Q: What does r2SCAN+rVV10 give for a neutral Cd atom on Ga's site in GaAs (001) (clean, c(4x4) beta reconstruction) (1.28 nm² cell)?
A: The mean length of the Cd atom's bonds to the host (in the third atomic layer) is 2.61 Å, the mean length of the Cd atom's bonds to the host (in the fifth atomic layer) is 2.58 Å, the mean length of the Cd atom's bonds to the host (in the seventh atomic layer) is 2.58 Å and the mean length of the Cd atom's bonds to the host (in the ninth atomic layer) is 2.57 Å.